Simulation summary

amorphous Ga-Zn oxide (Ga:Zn = 2:1) (defect-free, quenched sample 4) was studied in r2SCAN ΔSCF (remark: such values missed their lab check; a learned potential made the glass), where its change in the mean core-level separation Eb(O 1s) − Eb(Ga 2p) compared with the β-Ga2O3 crystal equals -0.06 eV and its shift of the mean ΔBE (O 1s − Zn 2p) from its value in crystalline ZnO equals -0.13 eV.